When rock-salt strontium oxide (space group Fm-3m, no. 225) (start: HSE06) is calculated with G0W0 from HSE06 (with r²SCAN's spin-orbit coupling added), the least direct gap by G0W0 from HSE06 with spin-orbit coupling is 6.17 eV and the excess of the least direct gap over the band gap by G0W0 from HSE06 with spin-orbit coupling is 0.11 eV.